BEEF-vdW predicts that Cu5Cr (Cm) has a density of states within about 0.4 eV of the Fermi energy of 0.416 states/eV per atom and a largest local spin magnetic moment μ_spin of 2.930 Bohr magnetons.

SOGGA predicts that AlPtCuRu (F-43m) (remark: doubtful) has a net spin moment of 0.18 μB/atom.

GGA-PBEsol gives Pt4Ca5 (C2/m) (under biaxial strain of +0.75% in the (001) plane) a cell volume per atom of 23.5 Å3/atom.

rev-vdW-DF2 predicts that InGa2N2Sb (P3m1) has an enthalpy of formation of 0.02 eV atom⁻¹.

SCAN gives NaCuIn2Se4 (Ama2) a 589 nm reflectivity of 22.31 %, an index of refraction n for 589 nm light of 2.699, an absorption index k at 589 nm of 0.462, an index of refraction n for 193 nm light of 2.130 and an absorption index k at 193 nm of 1.685.

GGA-PBEsol gives Fe9Hf2Sc (R-3m) (under biaxial strain of +4.5% in the (0001) plane, other dimensions fixed) (remark: doubtful) an E_strain of 51.85 meV/atom.

PET-OMat-S (machine-learned potential) gives In2Fe3Ti (P4/mmm) an elastic tensor component C44 of 68.45 GPa, a Voigt-Reuss-Hill Poisson ratio ν_VRH of 0.247, a longitudinal sound velocity v_l (polycrystalline) of 4.099 km s⁻¹, a polycrystalline transverse sound velocity of 2.377 km s⁻¹ and an elastic-constant Debye temperature T_D of 317.9 K.

r²SCAN gives Al4Rh5Ti3 (Pmm2) a density of states within about 0.4 eV of the Fermi energy of 0.532 states/eV per atom.

BEEF-vdW gives LaAlBi2 (P6/mmm) (remark: doubtful) a density of states within about 0.4 eV of the Fermi energy of 0.306 states/eV per atom.

GGA-PBEsol predicts that Bi2Cd (P-3m1) has a mass density of 9.776 g/cm^3, a lattice parameter along the a axis of 4.415 Å, a unit-cell parameter c of 5.336 Å and a mean distance between the cadmium site and the 6 closest atoms of 3.072 Å.

r²SCAN predicts that Sn2MgPbSeS3 (Cm) (remark: doubtful) has a m_e* of 0.30 m_0.

MS0 gives HfAu2BaTe4 (I222) a m_e* of 0.69 m_0.

r²SCAN gives Ti2AlAuO6 (P4/mmm) a lattice parameter along the a axis of 3.811 Å, a unit-cell parameter c of 7.567 Å, a mass density of 6.281 g/cm^3, an average nearest-neighbor distance ⟨d_NN⟩ of 2.023 Å, a min. Al–1NN distance of 2.393 Å and a longest center-to-vertex distance in the Al coordination polyhedron of 2.695 Å.

DSH gives SiSeS (Pm) a theoretical E_g^dir of 4.666 eV.

DD-RSH-CAM predicts that wurtsalt ZrZnN2 has a theoretical band gap of 3.46 eV.

LDA predicts that CoPd2NbSi4 (Pm) (remark: doubtful: it includes the strain energy of another functional's geometry) has an enthalpy of formation of -0.51 eV atom⁻¹.

r²SCAN predicts that Zn2AgMgS4 (Ama2) has a density of states within about 0.4 eV of the Fermi energy of 0.384 states/eV per atom, a Voigt–Reuss–Hill shear modulus of 17.83 GPa, a Young's modulus E in the Hill approximation of 49.21 GPa, a Voigt-Reuss-Hill Poisson ratio ν_VRH of 0.380, a longitudinal sound velocity v_l (polycrystalline) of 4.892 km s⁻¹ and a polycrystalline transverse sound velocity of 2.154 km s⁻¹.

GW (G0W0@HSE06) gives CdMgCa2Sr2P4 (Cm) (uniaxial strain ∥ [100]: +2%) a theoretical E_g^dir of 2.241 eV.

MACE-MPA-0 (machine-learned potential) predicts that Cu8AgNiPt2 (P2/m) has an enthalpy of formation of -0.04 eV atom⁻¹.

GGA-PBEsol gives MoV2O8 (C2/m) (under 6 GPa) a density of states within about 0.4 eV of the Fermi energy of 0.151 states/eV per atom.

r²SCAN gives Cr4TiHf (Pmma) (uniaxial strain ∥ [100]: -1.5%) a density of states within about 0.4 eV of the Fermi energy of 0.626 states/eV per atom, an E_strain of 2.049 meV/atom and a uniaxial normal stress (compression negative) of -3.070 GPa.

GAM gives CoFe3Nb2 (P6_3/mmc) (under 12 GPa) a net spin moment of 1.40 μB/atom.

r²SCAN gives In2Y7Se3 (C2/m) (under biaxial strain of +3% in the (001) plane) (remark: doubtful: the average over energy may be far from the value at the Fermi level itself, and can even change the other way) a density of states within about 0.4 eV of the Fermi energy of 0.761 states/eV per atom.

GGA-PBEsol predicts that Al2NiFe (P4/mmm) has a theoretical band gap of 0.00 eV.

HSE predicts that IrCdCsCl6 (P312) (at the lattice parameters of CsMgIrCl6) (remark: doubtful) has a hole effective mass (harmonic mean over directions) of 2.745 m_0.

MS-PBEl predicts that Ti6CoPd (Pm-3) has a density of states within about 0.2 eV of the Fermi energy of 1.437 states/eV per atom.

GGA-PBEsol gives ZnRu3Hf4 (P4/mmm) a density of states within about 0.2 eV of the Fermi energy of 0.275 states/eV per atom.

r²SCAN gives AlCu6La2 (P-3m1) a density of states within about 0.2 eV of the Fermi energy of 0.513 states/eV per atom.

GLLB-SC gives Ba2CaB2Se6 (C2/m) (remark: doubtful) a m_e* of 1.41 m_0.

SevenNet-0 (machine-learned potential) gives InAuCuPd (Pmmm) (under 4.5 GPa) a cell volume per atom of 16.0 Å3/atom.

PBEsol+DMFT gives PtSn2VS8 (P2/m) (-3.6% strain along [100], no Poisson relaxation) a max. long-lived d moment (PM state) of 0.972 Bohr magnetons, a highest instantaneous on-site magnetic moment of the d electrons of 1.924 Bohr magnetons and a quasiparticle mass enhancement of 1.956.

GW (G0W0@HSE06) predicts that Ag2HfSeO6 (Fm-3m) (on the lattice of Ag2HfTeO6) has a theoretical band gap of 2.66 eV.